Computed values

Compound & Symmetry & System & Theory & Remark & Result \\
\hline
gallium arsenide & F-43m & As_Ga substitutional defect at a 30° Shockley partial with Ga core, Burgers vector 1/6⟨112⟩, line along ⟨110⟩, glide plane (111), core structure: glide set, with its core atoms paired along the line, one defect per 16.0 Å of line & r2SCAN & not checked against measurements & charge transition level ε(+2/+1) in the bulk, relative to the VBM 0.22 eV; charge transition level ε(+1/0) in the bulk, relative to the VBM 0.61 eV \\
3C-silicon carbide & F-43m & Al incorporated on the C sublattice, charge state +3, 2 unpaired electrons, off-site Al resembling a vacancy-interstitial pair, free-carrier scattering neglected, defect concentration 1 × 10²⁰ cm⁻³ & HSE06 (partly with r2SCAN force constants) + T-matrix and Boltzmann transport & the same calculation in r2SCAN missed its lab check on dopants that give free carriers; the defect's scattering is probably a little low; leaves out scattering by the defect's spin or reorientation; may not be converged in the phonon mesh; from a small supercell, whose images affect the defect strongly & κ$_{L}$ (300 K, boundary MFP 20 nm) 25.7 W/mK; κ$_{L}$ (300 K, boundary MFP 100 nm) 48.3 W/mK; κ$_{L}$ (300 K, boundary MFP 1000 nm) 75.1 W/mK \\
gaseous Sc(OMe)3 & - & name: trimethoxoscandium & ωB97M-V without VV10//ωB97X-D3(BJ) & - & magnitude of the dipole moment 0.01 D \\
diamond-cubic Ge & Fd-3m & Ag on Ge's site, net spin 1 μB at charge 0 and 2 μB at charge -1 & HISS & the spin is unsure; from an extrapolated curve; such barriers missed their lab check, and real ones can be far lower & classical hole capture barrier at charge -1 from the configuration coordinate diagram 0.40 eV \\
an extra Mo atom in amorphous Al2O3 & - & charge +3, mean over cells & r2SCAN & a learned potential made the glass & QTAIM charge of Mo at the start of migration 1.88 e; total magnetisation at the starting point of the migration path 3 Bohr magnetons; nearest-neighbor distance of Mo in the initial state of migration 2.05 angstrom; lattice strain energy of the amorphous network before the migration jump 5.71 eV \\
a free-standing (001) film of 6 cation layers cut from tetragonal (P42/nmc) ZrO2 & - & indexed on a 3.6 × 3.6 × 5.2 Å cell, with 1 HCl taken up on each face per 26 Å² cell & LDA on r2SCAN+rVV10 geometries & not checked against measurements & parent-crystal ΔE vs. bulk monoclinic (P21/c) 54.7 meV per cation \\
SiO$_{2}$/Si$_{0.5}$Ge$_{0.5}$(001) interface with the Si$_{0.5}$Ge$_{0.5}$ strained to Si & - & Si dangling bond (backed by two Si and one Ge, a centre of the Pb family) near the interface, Si$_{0.5}$Ge$_{0.5}$ side of interface 1, d = 0.9 Å & TASK & one site in one model; shallow levels aren't counted & equilibrium charge state with E$_{F}$ = E$_{VBM}$ of Si$_{0.5}$Ge$_{0.5}$ 0.00 e; stable charge state for the Fermi level at the Si$_{0.5}$Ge$_{0.5}$ conduction band minimum -1 e \\
amorphous SiO2 with 4.1 Si-CH3 per nm² & - & O atom (in C7H6O; bonded to C, and to Si of the surface) of reacted benzaldehyde (turned into C8H9O (with CH3 from the slab, on Si)), coverage 0.69 per nm² & r2SCAN ΔSCF on r2SCAN+rVV10 geometries & its lab check passed, but had no case like this; one small patch, and a learned potential made the glass; other products may be lower & O 1s core ionization energy (relative to the vacuum level of the surface with no adsorbate, calibrated using one experimental peak) 536.82 eV; O 1s BE shift from the substrate signal -0.52 eV; O 1s core-level shift excluding final-state screening, relative to the same line of the substrate -0.35 eV; final-state component of the O 1s CLS (referenced to the substrate line) -0.17 eV \\
the gas-phase dissociative electron attachment e⁻ + AlMe2(SiCl3) → AlMe(SiCl3)⁻ + CH3 & - & - & PBE0-D3(BJ)//ωB97X-D3(BJ) & not checked against measurements & reaction threshold energy from thermochemistry at 0 K 1.30 eV \\
the reaction CO2* → CO* + O* on Ir(111) precovered with 3.9 C per nm² & - & 1.03 nm² cell & r2SCAN+rVV10//rev-vdW-DF2 & the same calculation in rev-vdW-DF2 missed its lab check on clean surfaces' barriers; the search may have missed a lower arrangement of the layer & activation barrier relative to the adsorbed reactant 0.94 eV; E$_{TS}$ − E(separately adsorbed products) 1.27 eV; apparent activation barrier, referenced to the gas-phase reactant 0.64 eV; transition-state destabilization relative to the clean surface, both energies referenced to the gas (positive = less stable) 0.48 eV \\
SiGe:B (F-43m, N_B = 2.2×10²⁰ cm⁻³, 0.926% of Ge sites) & - & atomically ordered alloy, neutral dopants on a regular lattice, r2SCAN cell of the dopant-free crystal, SOC off & TASK on r2SCAN geometries & not checked against measurements & E$_{VBM}$ − E$_{F}$ (pristine host, rigid bands, equal hole concentration) 0.153 eV; Fermi-level density of states N(E$_{F}$) for the same number of holes in rigid host bands 2.2e+21 per eV per cm³ \\
6.25 cat.% Sc-doped tetragonal ZrO$_{2}$ (P42/nmc) with 1.56% compensating plus 3.12% uncompensated vacancies on the O sites & - & σ = 0, single SQS configuration, Zr$_{30}$Sc$_{2}$O$_{61}$ & HSE06 & not checked against measurements & theoretical VBM–CBM gap (counting any defect levels) 2.0 eV \\
clean (0001) facet of Ru & - & reaction RuO4 → RuO3* + O* at a full inhibitor layer of CF3COOH (bound by CF3COOH → C2O2F3* + ½ H2; 6.3 per nm²), less one molecule per cell,, in-plane cell area 1.57 nm² & r2SCAN+rVV10 & the inhibitors move aside, over an unknown barrier & Bader charge on the reacting O atom in the transition state -0.93 e \\
AlN(10-10), with one OH on each top Al and one H on each top N & - & Cl atom (no bond to the surface; accepting an H bond from N, accepting 2 H bonds from O) of reacted HCl (split into Cl (with no bond to the surface) and H (on O)), coverage 1.08 per nm² & r2SCAN+rVV10 & the surface is metastable, as it has a lower form; other products may be lower & H···acceptor distance of the hydrogen bond accepted from N 2.29 angstrom; shortest H-bond length H···A (accepted from O) 1.79 angstrom; z coordinate relative to the highest non-hydrogen atom of the slab without adsorbate 1.2 angstrom \\
adsorbate-free MgO(100) & - & reaction MgCl2(CO)* + 2 H* (on O) → Mg vacancy holding 2 H + MgCl2(CO)(g) at a top Mg atom (originally bonded to 5 O), 1.41 nm² slab cell & RPBE//r2SCAN+rVV10 & not checked against measurements; a state may be metastable & etch product desorption energy 1.42 eV \\
w-GaN:B with B at 20.8% of cation sites & - & zero stress, one Ga$_{38}$B$_{10}$N$_{48}$ special quasirandom structure (SQS), single-domain & r2SCAN+rVV10 & functionals disagree widely & frozen-ion piezoelectric constant e33 -0.88 C/m2; internal-strain contribution to the piezoelectric constant e33 0.96 C/m2 \\
gaseous Hf(SH)⁺ & - & singlet, cation of: (sulfanyl)hafnium & ωB97X-D3(BJ) & - & interatomic distance d(Hf-S) 2.292 angstrom \\
tetragonal (P42/nmc) HfO2 with B on 6.25% of the cation sites and compensating vacancies on 1.56% of the O sites & - & stress-free, one quasi-random Hf30B2O63 cell & r2SCAN+rVV10 & this method missed its lab check; the tetragonal cell is distorted, and is tetragonal only on average & ΔE vs. Pca2_1 16.1 meV per formula unit \\
rutile TiO2 & - & (101) film at -1% biaxial strain, space group P21/c & LDA & not checked against measurements & strain energy referenced to the fully relaxed, stress-free cell 7.4 meV per formula unit; ½(σ$_{11}$ + σ$_{22}$) in the film plane (positive when tensile) -4.1 GPa \\
gas-phase reaction Zr(MeCp)2Me(OMe) + HF → Zr(MeCp)2F(OMe) + CH4 & - & - & transition-state theory on PBE0-D3(BJ) & not checked against measurements; the reactants first form a complex; the barrier from the reactants' complex may be much higher & log10(k′/s⁻¹), with k′ the pseudo-first-order rate constant at 100 Pa co-reactant and 200 °C 2.1; log10(k′/s⁻¹), with k′ the pseudo-first-order rate constant at 100 Pa co-reactant and 300 °C 2.2; log10(k′/s⁻¹), with k′ the pseudo-first-order rate constant at 100 Pa co-reactant and 400 °C 2.2 \\
a-HfO$_{2}$ slab with 6.7 surface OH per nm² & - & reaction O-H* + HfCp2Cl2 → O-Hf(C5H5)Cl2* + CpH (HfCp2Cl2 = dichlorobis(cyclopentadienyl)hafnium) at a full inhibitor layer of butanethiol (bound by BuSH + OH* → C4H9S* + H2O; 3.3 per nm²), in-plane cell area 1.19 nm² & r2SCAN+rVV10 & not checked against measurements; a surface atom is drawn up, over an unknown barrier; from a constrained structure, not a true saddle; one patch of a glass that a learned potential made & ΔE$_{TS}$ (vs. separated reactants) 1.44 eV; activation barrier from the adsorbed state 2.27 eV; ΔE$_{TS}$ = E$_{TS}$(with inhibitor) − E$_{TS}$(without inhibitor), best site on each surface 2.15 eV \\
Al$_{3}$Cu$_{2}$ & P-3m1 & jump of one matrix copper atom into an adjacent vacant copper site, migration path of 4.1 Å, initial-to-final site vector (1, 1, 0) in crystal coordinates & r2SCAN & not checked against measurements; the jump passes through an intermediate minimum & migration barrier 2.05 eV \\
c-silicon & - & complex formed by a substitutional Al atom and the C interstitial, charge -1, Cs symmetry, local vibrational mode: the 3rd highest of 3, mostly of atoms other than the defect's C & PBEsol at r2SCAN's lattice & - & vibrational wavenumber in the harmonic approximation using a cell with 64 sites and a single k point 526 cm⁻¹ \\
iron(1 1 0) & Im-3m & 15.8 Å thick slab, relaxed (1×1) surface, cleaved between atomic layers 1.97 Å apart, Fe atom 1.96 Å below the topmost atom & PBEsol & - & outward relaxation relative to the bulk-terminated position -0.01 angstrom; lateral displacement relative to the bulk-terminated position 0.00 angstrom; net Bader charge 0.01 e; d$_{min}$(Fe-Fe) 2.412 angstrom; magnetic moment on the atom 2.17 Bohr magnetons \\